isolated Rb⁰–Ir⁰ atom pair, spin-polarized (unrestricted), lowest state found
functional: scalar-relativistic r2SCAN
net number of unpaired spins (0.35 Å apart): 4
net number of unpaired spins (0.4 Å apart): 2
net number of unpaired spins (0.45 Å apart): 0.00
net number of unpaired spins (0.5 Å apart): 0.00
net number of unpaired spins (0.6 Å apart): 0.00
net number of unpaired spins (0.7 Å apart): 0.00

scission of surface-bound Al(CH₂CHCH₂)I₂ into surface-bound AlI₂ and CH₂CHCH₂ on the Al/Co termination of CoAl(110)
functional: optB88-vdW//rev-vdW-DF2
remark: the same calculation in rev-vdW-DF2 missed its lab check; only an estimate, as no saddle converged
energy of the transition state relative to the gas-phase reactant: -2.69 eV

cubic iridium (Ir) in Fm-3m, substrate-free layer, 0.68 nm thick, parallel to the (110) plane, 5-atomic-layer slab, ordered O adsorption on the top side at a coverage of 9.5 × 10¹⁴ atoms/cm², conduction along [001] at 300 K
functional: PBEsol + non-self-consistent spin-orbit coupling on rescaled r2SCAN geometries
remark: not checked against measurements; for the clean film: functionals differ widely on its moments
ratio to the clean film's ballistic conductance (along the same crystal direction): 0.737

gas-phase reaction Mo(OEt)6 → MoH(OEt)5 + MeCHO
functional: PBE0-D3(BJ)
magnitude of the transition state's imaginary frequency: 196 cm-1
C-H distance in the transition state (breaking bond): 1.744 Å
Mo-O distance in the transition state (breaking bond): 2.680 Å
Mo-H distance in the transition state (forming bond): 1.717 Å

cubic carbon (C) in Fd-3m, Br_C defect
functional: DD-RSH-CAM
transition level above valence band (0/-1): 4.33 eV
transition level below conduction band (0/-1): 1.23 eV

rhombohedral indium gallium zinc oxide (ZnInGaO₄) in R3m, Mgᵢ defect, ordered structure, charge state +2, phonon-carrier scattering neglected, directionally averaged
functional: PBEsol (partly with r2SCAN force constants) + T-matrix and Boltzmann transport
remark: the same calculation in r2SCAN missed its lab check on dopants that give free carriers; the defect's scattering is probably a little low; the real, disordered material conducts heat much less well
lattice thermal conductivity at 300 K (1e17 defects/cm³): 23.2 W/(m K)
lattice thermal conductivity at 300 K (1e18 defects/cm³): 23.1 W/(m K)
lattice thermal conductivity at 300 K (1e19 defects/cm³): 22.3 W/(m K)
lattice thermal conductivity at 300 K (1e20 defects/cm³): 18.4 W/(m K)
lattice thermal conductivity at 300 K (1e21 defects/cm³): 11.1 W/(m K)

cubic silicon carbide (SiC) in F-43m, vacant Si site at the Si-core Lomer edge dislocation, Burgers vector 1/2⟨110⟩, line along ⟨110⟩, glide plane (001), core structure: 5/7 ring, one defect per 12.3 Å of line
functional: r²SCAN
remark: not checked against measurements; the crystal between the cell's cores is strongly sheared; a neighbour fills the vacancy at the core or in the bulk
transition level above the bulk valence band (+2/+1, at the core): 0.65 eV
transition level above the bulk valence band (+1/0, at the core): 1.39 eV
transition level above the bulk valence band (+2/+1, in the bulk): 1.03 eV
transition level above the bulk valence band (+1/-1, in the bulk): 1.50 eV

2×1-reconstructed silicon (100) surface with each dimer capped by one OH and one H, every OH at the same end along the row, reaction O-H* + AlMe3 → O-AlMe2* + CH4 (first ligand exchange), cell area 1.18 nm²
functional: transition-state theory on rev-vdW-DF2//r2SCAN+rVV10
remark: r2SCAN+rVV10 missed its lab check on barriers
log10 of the rate constant of crossing the barrier in s⁻¹ (from the adsorbed state, 100 °C): 7.0
log10 of the rate constant of crossing the barrier in s⁻¹ (from the adsorbed state, 200 °C): 8.6
log10 of the rate constant of crossing the barrier in s⁻¹ (from the adsorbed state, 300 °C): 9.6
log10 of the rate constant of crossing the barrier in s⁻¹ (from the adsorbed state, 400 °C): 10.3

gas-phase ion-pair formation e⁻ + P(vinyl)2 → P(vinyl)⁻ (rearranged) + C2H3⁺ + e⁻
functional: r2SCAN-D4//ωB97X-D3(BJ)
remark: not checked against measurements
thermochemical threshold energy at 0 K: 11.05 eV

reaction Mo(N(CH3)2)3* → Mo(N(CH3)2)2* + N(CH3)2* on Mo(110)
functional: optB88-vdW//rev-vdW-DF2
remark: the same calculation in rev-vdW-DF2 missed its lab check
activation barrier from the adsorbed reactant: 0.54 eV

the gas-phase dissociation ZrMe3 → ZrMe2 + CH3
functional: ωB97M-V//ωB97X-D3(BJ)
remark: not checked against measurements; a ground state's spin is unsure
bond dissociation energy at 0 K: 3.22 eV

monoclinic (P21/c) Hf0.5Zr0.5O2 with S on 6.25% of the anion sites, zero stress, one Hf₁₆Zr₁₆O₆₀S₄ special quasirandom structure (SQS)
functional: r2SCAN+rVV10
effective coordination number of Hf: 6.6
mean bond length of Hf: 2.146 Å
effective coordination number of Zr: 6.4
mean bond length of Zr: 2.157 Å
effective coordination number of O: 3.4
mean bond length of O: 2.145 Å

N_O in amorphous In-Ga-Zn-O (In:Ga:Zn = 2:3:1), parent site O, CN = 3: Ga (1.87 Å), In (2.12 Å), In (2.14 Å)
functional: HSE06 (relaxed in HSE06)
remark: a learned potential made the glass; not checked against measurements, and a related check on crystals missed; the RPA puts such levels lower in energy; one site in one model
transition level below conduction band (+1/-1): 0.73 eV

monoclinic boron carbide (B₄C) in Cm, Taᵢ defect
functional: DD-RSH-CAM
distance from the Ta atom to its nearest neighbour, C (charge +3): 1.96 Å
distance from the Ta atom to its nearest neighbour, C (charge +1): 2.00 Å
distance from the Ta atom to its nearest neighbour, B (charge -1): 2.07 Å
distance from the Ta atom to its nearest neighbour, B (charge -3): 2.02 Å

In-Ga-O in the amorphous phase (In:Ga at. ratio 1:2), In atom (neighbours O at 2.12, 2.13, 2.15, 2.16 and 2.22 Å; nearest metal Ga at 3.15 Å; 4.81 Å from the defect) at an O vacancy (charge +1; the missing O was bonded to 2 Ga; nearest metals Ga at 1.7 Å, Ga at 1.9 Å, Ga at 2.6 Å, In at 3.3 Å and In at 3.6 Å)
functional: LAK on r2SCAN geometries
remark: a learned potential made the glass; this form is never the stable one in HSE06
net s spin on the atom (in its PAW sphere): 0.005 electrons
net p spin on the atom (in its PAW sphere): 0.005 electrons
net d spin on the atom (in its PAW sphere): 0.002 electrons

clean W(110), surface W atom (bonded to 10 W, and to O and Cl of the adsorbate; 0.1 Å above the adsorbate-free surface's top heavy atom) beside the adsorbed product of the step MoO2Cl* → MoO2* + Cl* (earlier: MoO2Cl2 dissociates at its bond to Cl), θ = 0.88 nm⁻²
functional: r2SCAN on r2SCAN+rVV10 geometries
remark: the product may have lower forms
Bader charge of W (ground state): 0.41 e
Bader charge of W (with the core hole, counting its charge): -0.13 e

an isolated pair of neutral Mo and Pb atoms, lowest electronic state found, head-on collision, by centre-of-mass energy
functional: scalar-relativistic ωB97M-V
remark: not checked against measurements; lacks spin-orbit coupling, which matters here
distance of closest approach (at 1 eV): 2.165 Å
distance of closest approach (at 3 eV): 2.031 Å
distance of closest approach (at 10 eV): 1.813 Å
distance of closest approach (at 30 eV): 1.568 Å
distance of closest approach (at 100 eV): 1.260 Å

ring fragment cyclo[CH₂CH₂CH₂CH₂CH₂CH] adsorbed on the Si-terminated Mo₅Si₃(110) facet
functional: rev-vdW-DF2
remark: this method missed its lab check
formation energy (against CH4(g) and H2(g)): 3.68 eV

ZrO₂ (polar orthorhombic, No. 29) doped with Ga and Ta on 3.12% and 3.12% of the cation sites respectively, zero pressure, single Zr₃₀GaTaO₆₄ SQS realization, uniform (no nucleation or domain walls) switching via Pbcm with through-plane O displacement past the cations
functional: r2SCAN+rVV10
remark: not checked against measurements
switching barrier: 126.7 meV per formula unit
energy of the reversed state relative to the start, with the dopants left in place: -1.1 meV per formula unit
spontaneous polarization (half the charge switched along c): 69.4 μC/cm²

gaseous CH3CHP(O)(OH)2
functional: ωB97M-V//ωB97X-D3(BJ)
remark: not checked against measurements
adiabatic ionization energy (the cation is rearranged): 6.30 eV

zinc-blende SiGe, Va_Ge defect, an ordered alloy, charge -3, spin 1/2, about C2v symmetry, nucleus: Si with 3 Ge at 2.44 to 2.46 Å, 3.1 Å from the atom with the most spin, mean of 2 alike
functional: HSE
remark: a lower, rearranged state exists; the state is in doubt; rough, as it's sensitive to the k-mesh; the isotropic part lacks core polarization
principal ²⁹Si hyperfine value (smallest in size): 26.2 MHz
principal ²⁹Si hyperfine value (middle in size): 26.3 MHz
principal ²⁹Si hyperfine value (largest in size): 26.9 MHz

monoclinic gallia, Zn_Ga defect, charge +1, spin 1, on the Ga site with 4 O at a mean 1.84 Å, about Cs symmetry, nucleus: O with 3 Ga at 1.87 to 2.03 Å, 2.37 Å from the atom with the most spin, mean of 2 alike
functional: DD-PBE0 on HSE06 geometries
isotropic ¹⁷O hyperfine coupling a: -27.5 MHz
axial ¹⁷O hyperfine coupling b (A∥ = a + 2b): -19.4 MHz
quadrupole coupling eQVzz/h of ¹⁷O: 1.38 MHz
net spin on the atom (in its Voronoi cell): 0.227 electrons

aqueous cleavage of the Si-H bond of Si(SiH3)(PH2)(OH)-H (a cluster model of silicon with phosphorus) by F⁻, 3 added explicit waters, c(etchant) = 1 mol/L, along the associative path
functional: r2SCAN-D4/SMD//B3LYP-D4
remark: this method missed its lab check; rough, as its top isn't a saddle
Gibbs energy barrier at 25 °C (largest rise from the reactants or any minimum reached first): 71.4 kJ/mol
log10 of the Eyring rate per bond in s⁻¹ (25 °C, 1 mol/L of etchant): 0.3

bare, unpassivated (110) RuAl, surface Al atom (bonded to 6 Ru and 4 Al, and to C of the adsorbate; level with the adsorbate-free surface's top heavy atom) beside intact adsorbed CH3, θ = 1.00 nm⁻²
functional: r2SCAN ΔSCF on r2SCAN+rVV10 geometries
remark: its lab check passed, but had no case like this; its calibration, in a metal, may not carry over
core-level Al 2p3/2 binding energy (from the Fermi level, calibrated to one measured line): 72.13 eV